| formula | system | theory | remark | result |
|---|---|---|---|---|
| amorphous In-Ga-O with In:Ga = 1:1 | In atom (with a share of the trapped electrons; neighbours O at 2.07, 2.25, 2.27 and 2.30 Å; nearest metal In at 2.75 Å; 1.87 Å from the defect) at an O vacancy with one H 2.5 Å away (charge -1; as H on metal; the missing O was bonded to 3 In; the metals nearest to the vacant site are In at 1.6 Å, In at 1.9 Å, In at 2.2 Å, Ga at 3.2 Å and In at 3.5 Å) | HSE06 ΔSCF on r2SCAN geometries | not checked against measurements; a learned potential made the glass; metals trap two of the electrons, and in HSE06 such forms are almost never as stable as charge +1; without the cell's charged background, about 0.2 eV higher per unit of positive charge | In 3d BE shift vs. mean In BE of the defect-free film -0.11 eV |
| a-InGaZnO (In:Ga:Zn = 3:1:2) | metal with a share of the trapped electrons at an O vacancy holding one H (charge -1; with two electrons trapped on metals) | r2SCAN ΔSCF | not checked against measurements; a learned potential made the glass; without the cell's charged background, about 0.2 eV higher per unit of positive charge; most sites may ionize in a larger cell; some sites aren't minima in HSE06; some sites include a lasting rearrangement of the glass; most sites are probably less stable than at charge +1 | In 3d core-level shift (CLS) averaged over 28 In sites and referenced to the mean In binding energy in the defect-free film -0.46 eV; min. ΔBE(In 3d) (28 In sites, vs. mean In BE of the defect-free film) -1.23 eV; In 3d core-level shift (CLS) from the mean In 3d BE of the defect-free film, maximum across the 28 sites that are In 0.14 eV; ΔEB(In 3d) relative to the In average in the defect-free film (mean of the 10 sites coordinated to 3 O) -0.52 eV; ΔEB(In 3d) relative to the In average in the defect-free film (mean of the 6 sites coordinated to 4 O) -0.37 eV; In 3d XPS binding energy shift from the indium average of the defect-free film, mean of the 4 sites coordinated to 4 O and 1 H -0.63 eV |
| a-InGaZnO (In:Ga:Zn = 4:1:1) | In atom (neighbours O at 2.11, 2.13, 2.15, 2.15 and 2.19 Å; H at 1.95 Å; nearest metal In at 2.98 Å; 1.95 Å from the defect) at an O vacancy holding two H (charge +2; as one H on metal and a hydroxyl; the missing O was bonded to 4 In; nearest metals In at 2.1 Å, In at 2.3 Å, In at 2.5 Å, In at 2.6 Å and Ga at 3.3 Å) | r2SCAN ΔSCF | not checked against measurements; a learned potential made the glass; without the cell's charged background, about 0.2 eV higher per unit of positive charge | In 3d BE shift vs. mean In BE of the defect-free film 0.19 eV |
| a-InGaZnO (In:Ga:Zn = 3:2:1) | In atom (with a share of the trapped electrons; neighbours O at 2.15, 2.25, 2.27, 2.42 and 2.46 Å; nearest metal Ga at 2.98 Å; 1.86 Å from the defect) at an O vacancy (charge 0; the missing O was bonded to 2 In and 1 Ga; nearest metals In at 1.7 Å, In at 1.9 Å, Ga at 2.6 Å, Ga at 3.1 Å and Ga at 3.4 Å) | HSE06 ΔSCF on r2SCAN geometries | not checked against measurements; a learned potential made the glass | In 3d BE shift vs. mean In BE of the defect-free film -0.47 eV |
| amorphous In-Zn oxide (In:Zn = 5:1) | In atom (with a share of the trapped electrons; neighbours O at 2.14, 2.16, 2.17 and 2.18 Å; nearest metal In at 3.05 Å; 5.47 Å from the defect) at interstitial H (charge -1; as a hydroxyl; nearest metals In at 2.6 Å, In at 2.7 Å, In at 2.7 Å, In at 3.0 Å and In at 3.1 Å) | r2SCAN ΔSCF | not checked against measurements; a learned potential made the glass; it may ionize in a larger cell; metals trap two of the electrons, and in HSE06 such forms are almost never as stable as charge +1; includes a lasting rearrangement of the glass; without the cell's charged background, about 0.2 eV higher per unit of positive charge | In 3d BE shift vs. mean In BE of the defect-free film -0.47 eV |
| a-InGaZnO (In:Ga:Zn = 1:2:1) | In atom (with a share of the trapped electrons; neighbours O at 2.07, 2.16 and 2.23 Å; nearest metal Ga at 2.64 Å; 1.25 Å from the defect) at an O vacancy (charge 0; the missing O was bonded to 1 In, 1 Ga and 1 Zn; nearest metals In at 1.3 Å, Ga at 1.7 Å, Zn at 3.2 Å, In at 3.4 Å and Zn at 3.5 Å) | HSE06 ΔSCF on r2SCAN geometries | not checked against measurements; a learned potential made the glass; includes a lasting rearrangement of the glass | In 3d BE shift vs. mean In BE of the defect-free film 0.20 eV |
| amorphous In-Zn oxide (In:Zn = 1:3) | In atom (neighbours O at 2.07, 2.10, 2.17 and 2.21 Å; H at 1.82 Å; nearest metal Zn at 3.13 Å; 1.82 Å from the defect) at an O vacancy holding two H (charge 0; as two H on metals; the missing O was bonded to 1 In and 3 Zn; nearest metals In at 2.0 Å, Zn at 2.1 Å, Zn at 2.1 Å, Zn at 2.3 Å and In at 3.3 Å) | r2SCAN ΔSCF | not checked against measurements; a learned potential made the glass | In 3d BE shift vs. mean In BE of the defect-free film -0.07 eV |
| a-InGaZnO (In:Ga:Zn = 2:3:1) | In atom (neighbours O at 2.08, 2.12, 2.25 and 2.27 Å; H at 1.75 Å; nearest metal Ga at 3.28 Å; 1.75 Å from the defect) at an O vacancy with one H 2.9 Å away (charge -1; as H on metal; the missing O was bonded to 1 In and 2 Ga; the metals nearest to the vacant site are Ga at 1.4 Å, Ga at 1.6 Å, In at 2.2 Å, Ga at 2.8 Å and Ga at 3.5 Å) | LAK ΔSCF on r2SCAN geometries | not checked against measurements; a learned potential made the glass; metals trap two of the electrons, and in HSE06 such forms are almost never as stable as charge +1; without the cell's charged background, about 0.2 eV higher per unit of positive charge | In 3d BE shift vs. mean In BE of the defect-free film -0.09 eV |
| a-InGaZnO (In:Ga:Zn = 2:1:3) | In atom (neighbours O at 2.08, 2.25, 2.26, 2.27 and 2.29 Å; H at 1.97 Å; nearest metal Zn at 2.91 Å; 1.97 Å from the defect) at an O vacancy holding one H (charge -1; as H on metal; the missing O was bonded to 3 In and 1 Zn; nearest metals In at 2.0 Å, In at 2.1 Å, Zn at 2.4 Å, Zn at 3.2 Å and Zn at 3.2 Å) | LAK ΔSCF on r2SCAN geometries | not checked against measurements; a learned potential made the glass; it may ionize in a larger cell; metals trap two of the electrons, and in HSE06 such forms are almost never as stable as charge +1; includes a lasting rearrangement of the glass; without the cell's charged background, about 0.2 eV higher per unit of positive charge | In 3d BE shift vs. mean In BE of the defect-free film 0.00 eV |
| amorphous HfO2 on amorphous InGa3Zn2O8 | In atom (bonded to 3 O at 2.08 to 2.15 Å and 1 N at 2.17 Å; bonded to the added N; 6.0 Å into the amorphous InGa3Zn2O8 from the other interface) at N on O's site with added H (charge 0; 4.9 Å into the amorphous InGa3Zn2O8 from the interface) in a stack | r2SCAN ΔSCF on HSE06 geometries | atoms' shifts narrowly missed their lab check; one small model of the interface; includes a wider rearrangement of the stack | In 3d binding energy shift relative to the average inside the defect-free amorphous InGa3Zn2O8 0.04 eV |
| amorphous In-Ga-O with In:Ga = 2:1 | In atom (with a share of the trapped electrons; neighbours O at 2.16, 2.18, 2.25, 2.39 and 2.46 Å; nearest metal In at 2.81 Å; 3.01 Å from the defect) at interstitial H (charge -1; as a hydroxyl; nearest metals Ga at 2.4 Å, In at 2.5 Å, In at 2.6 Å, In at 2.6 Å and In at 2.9 Å) | LAK ΔSCF on r2SCAN geometries | not checked against measurements; a learned potential made the glass; it may ionize in a larger cell; metals trap two of the electrons, and in HSE06 such forms are almost never as stable as charge +1; without the cell's charged background, about 0.2 eV higher per unit of positive charge | In 3d BE shift vs. mean In BE of the defect-free film -0.37 eV |
| amorphous In-Zn-O with In:Zn = 2:1 | In atom (neighbours O at 2.07, 2.10, 2.12, 2.20, 2.21 and 2.44 Å; nearest metal Zn at 3.08 Å), quenched sample no. 3, free of defects | LAK ΔSCF on r2SCAN geometries | not checked against measurements; a learned potential made the glass | In 3d BE shift vs. mean In BE of the defect-free film -0.43 eV |